First-principles data

gaseous AlOCl, name: chlorooxoaluminium by binary-encounter-Bethe (BEB) theory on Hartree-Fock orbitals with an ωB97M-V threshold (remark: not checked against measurements) → total electron-impact ionization cross section at 12 eV 0.365 Å², total electron-impact ionization cross section at 15 eV 1.14 Å², total electron-impact ionization cross section at 20 eV 2.91 Å², total electron-impact ionization cross section at 30 eV 5.24 Å², total electron-impact ionization cross section at 50 eV 7.12 Å², total electron-impact ionization cross section at 70 eV 7.51 Å²
gas-phase dissociative electron attachment e⁻ + InMe(OH) → InMe + OH⁻ by PBE0-D3(BJ)//ωB97X-D3(BJ) (remark: not checked against measurements) → thermochemical threshold Eth(0 K) 0.85 eV
Ge (Fd-3m, cubic), under uniaxial tension along [210], all other stress components relaxed by r²SCAN (remark: on a k-mesh that may miss the band edges) → calculated E_gap (tensile strain = 12.5%) 0.00 eV, calculated E_gap (tensile strain = 15%) 0.00 eV, calculated E_gap (tensile strain = 17.5%) 0.00 eV, calculated E_gap (tensile strain = 20%) 0.00 eV, calculated E_gap (tensile strain = 22.5%) 0.00 eV, calculated E_gap (tensile strain = 25%) 0.00 eV
Ti_Ni in FM Ni(111) (site depth 2.0 Å) by BEEF-vdW on rescaled rev-vdW-DF2 geometries (remark: the same calculation in rev-vdW-DF2 missed its lab check on pure metals) → formation energy of substitutional Ti on the Ni site, referenced to solid Ti and ferromagnetic solid Ni -1.69 eV, energy change on moving the impurity to this site from an equivalent site 4.0 Å below the surface -0.24 eV
the third intermediate in the aqueous cleavage of the Si-N bond of Si(NH2)3-N(SiH3)2 (a cluster model of silicon nitride) by HF with HCl, 3 further explicit waters, etchant at 1 mol/L, its parts already together, associative path; at this point: adduct by B3LYP-D4/C-PCM → length of the Si–N bond to the leaving group 1.733 Å, internuclear separation R(Si–O) of the new bond 1.635 Å, angle between the newly bound group and the leaving group at the reaction center 119 °
Re substituting for Mo adjacent to V_Te in free-standing monolayer 2H-MoTe2 by HSE (remark: a hybrid suits the metal reservoir poorly; a lower bound, as the guest's own compounds aren't counted; not checked against measurements) → E_form (neutral, Mo-rich, hcp Re reservoir) 2.98 eV, E_form (neutral, Te-rich, hcp Re reservoir) 2.48 eV
O vacancy with added NH near the a-Al2O3/a-In3GaZn2O8 interface, 0.4 Å into the a-In3GaZn2O8 from interface 1 by TASK (remark: one site in one model; a metastable level in HSE06; the glass itself may hold the carrier; the same calculation in HSE06 missed its lab check) → thermodynamic charge-state transition energy (+2/+1) measured from the valence band top of amorphous In3GaZn2O8 0.83 eV, thermodynamic charge-state transition energy (+1/0) measured from the valence band top of amorphous In3GaZn2O8 0.06 eV
model ruthenium native oxide, disordered RuO2 on Ru(0001), OH density 3.8 per nm², reaction Ru(tmm)(CO)3 → Ru(tmm)(CO)2* + CO (Ru(tmm)(CO)3 = tricarbonyl(trimethylenemethane)ruthenium) at a full inhibitor layer of aniline (bound by aniline + OH* → C6H6N* + H2O; 3.8 per nm²), less one molecule per cell,, surface cell area 1.57 nm², p = 10 Pa by transition-state theory on optB88-vdW//r²SCAN+rVV10 (remark: not checked against measurements; from a constrained structure, not a true saddle; its electronic state is in doubt; one patch of a glass that a learned potential made; the true top may be higher; with estimated vibrations) → log10(r_net / s⁻¹) per site at 150 °C, competing reactions neglected -7.9, log10(r_net / s⁻¹) per site at 250 °C, competing reactions neglected -6.6, log10(r_net / s⁻¹) per site at 350 °C, competing reactions neglected -5.7
unsupported (110) nanosheet comprising 7 cationic layers of orthorhombic Pca21-ZrO2, polar along c, both faces bare by r²SCAN+rVV10 (remark: not checked against measurements) → mean metal–ligand bond distance ⟨d⟩ in metal layer 1 numbered from the termination with the higher vacuum level 2.043 Å, mean metal–ligand bond distance ⟨d⟩ in metal layer 2 numbered from the termination with the higher vacuum level 2.148 Å, mean metal–ligand bond distance ⟨d⟩ in metal layer 3 numbered from the termination with the higher vacuum level 2.147 Å, mean metal–ligand bond distance ⟨d⟩ in metal layer 4 numbered from the termination with the higher vacuum level 2.148 Å, mean metal–ligand bond distance ⟨d⟩ in metal layer 5 numbered from the termination with the higher vacuum level 2.144 Å, mean metal–ligand bond distance ⟨d⟩ in metal layer 6 numbered from the termination with the higher vacuum level 2.143 Å
surface reaction CH3C(O)CHC(CH2)O(ads) → CH3CCHC(CH2)O(ads) + O(ads) on ScSi(010) with mixed Sc/Si termination (c < a < b) by rev-vdW-DF2 (remark: this method missed its lab check; the program warned about an electronic state; the surface itself rearranges) → activation energy (Ea) relative to the adsorbed reactant state 1.30 eV
SiC (P6_3mc, hexagonal), P_Si at the C-core 30° Shockley partial in the basal plane, 4H polytype, Burgers vector 1/3⟨1-100⟩, line along ⟨11-20⟩, glide plane (0001), core structure: glide set, with its core atoms paired along the line, one defect per 12.3 Å of line by r²SCAN → distance between phosphorus and its closest atom in the bulk, charge +1 1.82 Å, Löwdin partial charge of P in the bulk for the +1 charge state 1.30 e
amorphous Si3N4 surface with 4.3 NH2 and 4.3 NH groups per nm², surface N atom (bonded to H and 2 Si; donating an H bond to N; 2.2 Å below the surface's top heavy atom; one of 5 alike) by HSE06 ΔSCF on r²SCAN+rVV10 geometries (remark: its lab check passed, but had no case like this; one small patch, and a learned potential made the glass; the surface is metastable, as it has a lower form) → vacuum-referenced N 1s core-level binding energy calibrated against one experimental peak 401.43 eV, N 1s chemical shift referenced to the substrate's own N 1s line 0.36 eV